{"compound": "clean monoclinic HfO₂(001) surface", "system": "C atom (bonded to H, O and 2 C) of intact adsorbed AlMe2(OiPr), adsorbed at an areal density of 0.95/nm²", "method": "r²SCAN ΔSCF on r²SCAN+rVV10 geometries", "remark": "its lab check passed, but had no case like this; the surface is metastable, as it has a lower form; at best metastable, as a reacted form is lower; a bond of the surface opens", "core-level C 1s binding energy (from the vacuum level of the adsorbate-free surface, calibrated to one measured line) [eV]": 292.12}
{"compound": "uncovered (110) face of tungsten", "system": "C atom (bonded to H and 2 C, and to 3 W of the surface) of intact adsorbed Mo(C6H6)2, adsorbed at an areal density of 0.88/nm²", "method": "r²SCAN ΔSCF on r²SCAN+rVV10 geometries", "remark": "its lab check passed, but had no case like this; partly dissociated, with a bond stretched by over 18%", "core-level C 1s binding energy (from the Fermi level, calibrated to one measured line) [eV]": 284.88}